Calculated properties

crystal & space group & system & theory & remark & result \\
\hline
adsorbate-free rutile-type GeO$_2$(110) & - & ordered monolayer of the carboxylic acid C19H38O2 (R-COOH → RCOO* + H*, R = octadecyl, H* on a surface anion), 3.74 molecules per nm², 2 per cell & rev-vdW-DF2 & sensitive to the slab's thickness & N$_{gauche}$ in the tails 0 per cell; average number of bonds to the surface 1.5 per molecule; average length of the bonds between the molecule's oxygen and surface germanium 2.02 angstrom \\
Ge & - & defect pair of a vacancy and a H interstitial, at the measured lattice, charge 0, spin 1/2, about Cs symmetry, nucleus: Ge with 4 Ge at 2.45 to 2.48 Å, 2.48 Å from the atom with the most spin, mean of 2 alike & HSE06 & probably depends on the cell's size; sensitive to the k-mesh; rough, as it's sensitive to the k-mesh; the isotropic part lacks core polarization & ⁷³Ge isotropic HF parameter a -6.06 MHz; anisotropic ⁷³Ge hyperfine coupling constant b (A∥ = a + 2b) -2.42 MHz \\
monoclinic ZrO$_2$ & P2$_1$/c & defect pair of a Ge-for-Zr substitution and an Y-for-Zr substitution, charge 0, spin 1/2, about C1 symmetry, nucleus: Y with 7 O at 2.16 to 2.59 Å, part of the defect, 4.55 Å from the atom with the most spin & r2SCAN on HSE06 geometries & a lower, rearranged state exists; the isotropic part lacks core polarization & isotropic part of the ⁸⁹Y hyperfine tensor -6.16 MHz; Y-89 axial HFCC b (A∥ = a$_{iso}$ + 2b) -1.56 MHz \\
amorphous Ga-Zn mixed oxide with a molar Ga-to-Zn ratio of 1:1 & - & H atom (of a hydroxyl; nearest O at 0.977 and 1.74 Å; its O has Zn at 1.92 Å (which has 3 O), Zn at 1.96 Å (4 O), Zn at 2.38 Å (6 O)) at interstitial H (charge -1; as a hydroxyl; nearest metals Zn at 2.4 Å, Zn at 2.5 Å, Ga at 2.6 Å, Ga at 2.7 Å and Zn at 2.7 Å) & LAK on r2SCAN geometries & such values missed their lab check, which had only other elements; a learned potential made the glass; metals trap two of the electrons; includes a lasting rearrangement of the glass & NQCC C_Q for ²H 0.247 MHz; electric field gradient asymmetry parameter 0.04 \\
bare hexagonal La2O3(0001) & - & ordered monolayer of the amine C6H7N (R-NH2 → RNH2*, R = phenyl), 2.99 molecules per nm², 2 per cell & BEEF-vdW on rev-vdW-DF2 geometries & not checked against measurements & energy change per molecule on reaction of the gas with the uncoated surface (negative if energy is released) -0.76 eV \\
reaction Al(CH3CH(CH2)CH3)I2* → Al(CH3CH(CH2)CH3)I* + I* on Al-terminated D023-ZrAl3(110) & - & - & RPBE//rev-vdW-DF2 & no saddle was found on the path; a reactant or product has no intact minimum & maximum energy along the proposed reaction path, relative to the gas-phase reactant -0.99 eV \\
hydroxylated (-111)-oriented monoclinic HfO$_2$ surface with 2.3 × 10¹⁴ terminal and 2.3 × 10¹⁴ bridging OH per cm² & - & band of the bend of OH bonded to two Hf (the 3rd highest in wavenumber of 6 such; one mode per cell) at the reacting site after the step O-H* + TaCl5 → O-TaCl4* + HCl, 1.3 nm² cell & PBEsol & not checked against measurements; the product may have lower forms; rough, from few k-points & in-plane IR intensity per cell (x + y) 150 km/mol \\
a 6-atom Ta cluster on monolayer WS2 & - & lowest form found, unreacted with the surface & r2SCAN+rVV10 & this method missed its lab check; the intact adatom is only metastable; rests on an intact structure that is metastable against reacting with the surface; the program warned about an electronic state & −E$_{form}$ per atom of the adsorbed cluster, relative to isolated adatoms (positive = stable) 3.23 eV; E$_{detach}$ (one atom to an isolated adatom) 4.82 eV \\
tetragonal (P42/nmc) HfO2 with Si on 6.25% of the cation sites and Ti on 6.25% of the cation sites & - & stress-free, one quasi-random Hf28Si2Ti2O64 cell & HSE06 & not checked against measurements; the tetragonal cell is distorted, and is tetragonal only on average & theoretical band gap (counting any defect levels) 4.75 eV \\
amorphous In-Ga mixed oxide with a molar In-to-Ga ratio of 2:1 & - & O atom (bonded to 2 In and 2 Ga; 3.00 Å from the defect) at interstitial H (charge -1; as H on metal; nearest metals In at 1.8 Å, Ga at 2.5 Å, Ga at 2.8 Å, Ga at 2.9 Å and Ga at 3.0 Å) & HSE06 on r2SCAN geometries & such values missed their lab check; a learned potential made the glass; usually not the lowest form at this charge; includes a lasting rearrangement of the glass & ¹⁷O quadrupolar coupling constant C_Q -2.56 MHz \\
low-cristobalite SiO$_2$(101) (NH$_2$ coverage: 4.9 nm⁻²) & - & band of the rock of NH2 bonded to Si (mixed with the motion of the slab's own bonds; Si-N stretch of NH2 bonded to Si; 4 modes per cell) at the reacting site after the step N-H* + HfCl4 → N-HfCl3* + HCl, 1.6 nm² cell & rev-vdW-DF2 & not checked against measurements; one of several forms of this termination; the product may have lower forms & IR intensity per cell with the field normal to the surface 74 km/mol \\
gallium vacancy near the interface of SiO$_2$ with the two polar faces of Al$_{0.25}$Ga$_{0.75}$N & - & 5.8 Å into the Al0.25Ga0.75N from interface 1, the metal face, (0001), of Al0.25Ga0.75N against SiO2, at a site bonded to 4 N & r2SCAN & one site in one model; the defect moves or rebonds away from this site; a broken-symmetry spin state; the same calculation in HSE06 missed its lab check & effective correlation energy U for defect charge q = +1 0.47 eV \\